Sc2BiO in P4/nmm | DFT (r2SCAN) | compression modulus 94 GPa
Heusler Au₂InTh | r²SCAN+rVV10 | compression modulus 117 GPa